We ran DFT (LDA) on a two-dimensional (2D) nanosheet of ScSeCl [Pmmn] (layer count 1) (remark: doubtful: it includes the strain energy of another functional's geometry) and found that its formation enthalpy is -2.06 eV atom⁻¹.

We ran rev-vdW-DF2 on Mo2Sn2Se5S3 [Pm] and found that its formation enthalpy is -0.34 eV atom⁻¹.

When Ti2NbTe6 [C2/m] is calculated with BEEF-vdW, the formation enthalpy is -0.57 eV atom⁻¹.

When Ba2SrMgSi2 [Pmc21] is calculated with MACE-MPA-0 (machine-learned potential), the formation enthalpy is -0.33 eV atom⁻¹.

When Sc4P3Se [Pm-3m] is calculated with MS2, the formation enthalpy is -1.67 eV atom⁻¹.

We ran rVV10 on SnPt2SSe5 [Cm] and found that its formation enthalpy is -0.36 eV atom⁻¹.

We ran MS0 on Ca5Bi2O2 [P4/mmm] and found that its formation enthalpy is -1.85 eV atom⁻¹.

When Hf3ZrMo4Si4 [Pm] is calculated with DFT-PBEsol, the formation enthalpy is -0.75 eV atom⁻¹.